Crystal & Symmetry & System & Method & Remark & Result & measured \\
\hline
InPd & Pm-3m, No. 221 & - & r2SCAN, for the best-conducting or the mean polarisation & above a zero of ε1 at 3.74 eV that is too damped to count & energy of the lowest plasmon for the best-conducting or the mean polarisation 11.56 eV & - \\
CsGe₂I₅ & C2/m, No. 12 & - & HSE06 & - & theoretical least direct gap 1.55 eV; theoretical band gap with spin-orbit coupling 1.44 eV & - \\
Re₄CaB₄ & P4₂/n, No. 86 & - & r2SCAN, with independent particles & - & film's extinction coefficient k at 193 nm 2.09; film's refractive index n at 193 nm 1.96; thickness for an optical density of 3 at 193 nm 51 nm & - \\
Zn₃Au₂ & Fdd2, No. 43 & (151) surface plane & r2SCAN+rVV10 & - & surface energy 1.06 J/m² & - \\
ordered Mg₀.₂₅Hg₀.₇₅As₄ & P2₁, No. 4 & - & r2SCAN & - & volume 25.1 Å³ per atom & - \\
Ti₄Zn₃N₇ & R3, No. 146 & (21-31) surface plane & r2SCAN & - & surface energy 1.59 J/m² & - \\
Sn₆TiO₈ & F-43m, No. 216 & - & r2SCAN & - & volume 20.2 Å³ per atom & - \\
CaGeO3 & I41/a & - & r2SCAN & - & bulk modulus 129 GPa & bulk modulus 124 GPa (garnet) \\
NiMn4N5 & I4/m & - & r2SCAN & - & formation energy -0.42 eV per atom & - \\
Mg₃H₄O & R-3m, No. 166 & - & r2SCAN+rVV10 & - & volume 10.3 Å³ per atom & - \\
SrKSbO₃ & P2₁3, No. 198 & - & r2SCAN & - & volume 21.0 Å³ per atom & - \\
In₂SeS₂ & I4₁md, No. 109 & - & r2SCAN+rVV10 & - & lattice thermal conductivity in its best direction at 300 K by the Boltzmann equation in r2SCAN 1.45 W/(m K) & - \\
CaSrNaGeN₃ & C2/m, No. 12 & (011) surface plane & r2SCAN & - & surface energy 0.93 J/m² & - \\
Ti₃Al₄ZnN₈ & P-3m1, No. 164 & - & a learned potential, on a structure that the potential relaxed and DFT didn't & - & volume by a learned potential, on a structure that it relaxed and DFT didn't 10.44 Å³ per atom; formation energy by a learned potential, on a structure that it relaxed and DFT didn't -1.394 eV per atom; energy above rivals by a learned potential, on a structure that it relaxed and DFT didn't 99 meV per atom & - \\
Ru₂Te₅ & Pbcn, No. 60 & - & r2SCAN+rVV10 & - & formation energy -0.27 eV per atom & - \\
Li3Al2(AsO4)3 & Ia-3d & - & HSE06 & - & theoretical band gap 5.66 eV & - \\